crystal & case & theory & remark & result \\
\hline
reaction Ti(CH3CH(CH2)CH3)CpCl2* + H* → TiCpCl2* + CH3CH(CH3)CH3* on Al-terminated γ-TiAl(110) & - & harmonic transition-state theory on optB88-vdW//rev-vdW-DF2 & the same calculation in rev-vdW-DF2 missed its lab check on barriers; the barrier may be far too high, as the path may not begin at the reactant's lowest pose & lg(k$_f$/s⁻¹) at 200 °C, site-normalised, unit coverages -1.2; lg(k$_f$/s⁻¹) at 300 °C, site-normalised, unit coverages 1.4; lg(k$_f$/s⁻¹) at 400 °C, site-normalised, unit coverages 3.2; log10 of the backward rate constant in site⁻¹ s⁻¹ at 300 °C and unit coverages -6.7 \\
Rh_6 cluster on the clean m-HfO$_2$($\bar{1}$11) surface & lowest-energy structure found, unreacted with the surface & rev-vdW-DF2 & the same calculation in r2SCAN+rVV10 missed its lab check & per-atom energy with the bulk metal as zero 1.88 eV; binding energy per atom relative to free atoms (positive = bound) 4.23 eV; reaction energy for dissociation into adsorbed fragments of 4 and 2 atoms 1.97 eV; reaction energy for dissociation into adsorbed fragments of 3 and 3 atoms 3.34 eV \\
aqueous conversion of [Cu(C6H5N3)(H2O)2]⁺ (distorted T-shaped, singlet, ligand bound by 1 ring N, protonated at ring N) to [Cu(C6H5N3)(H2O)3]⁺ (tetrahedral, singlet, ligand bound by 1 ring N, protonated at ring N) & balanced by liquid water; ligand, in any protonation state: benzotriazole & ωB97M-V/SMD//B3LYP-D4 with no outer waters & not checked against measurements & standard-state Gibbs free energy change (25 °C) 8.5 kJ mol⁻¹ \\
EtCOOH adsorbed on W(110), with half a layer of O in threefold hollows (2×1) & undissociated, 0.88 molecules/nm² & rev-vdW-DF2 & not checked against measurements & E$_{ad}$ (negative values indicate attraction to the surface) -1.21 eV \\
a-InGaZnO$_4$ (cooling rate 270 K/ps) & O atom (bonded to 1 In, 1 Ga and 1 Zn at 1.81 to 2.08 Å), pristine, quenched model 6 & r2SCAN with semicore states & such values missed their lab check; a learned potential made the glass & oxygen-17 quadrupolar coupling C_Q 4.95 MHz \\
unimolecular decomposition of isolated Mo(PF$_3$)⁺ to PF$_3$ and Mo⁺ & - & ωB97M-V//ωB97X-D3(BJ) & not checked against measurements & dissociation energy at 0 K 0.92 eV \\
the reaction CCHCHCC* → CCHCHC* + C* on Ru(0001) & - & r2SCAN+rVV10//rev-vdW-DF2 & not checked against measurements & ΔE$_r$ (each adsorbed species calculated separately) -0.68 eV \\
one tantalum atom on free-standing monolayer 1H-MoS$_2$ with oxygen in place of one sulfur of the upper face & - & RPBE on r2SCAN+rVV10 geometries & not checked against measurements; a trap on the path costs more to leave; from below, a trap on the path costs more to leave & top-to-bottom penetration barrier (E$_b$) from the as-landed adsorbed state 2.13 eV; energy barrier for penetration through the sheet from below, measured from the landing site 1.25 eV \\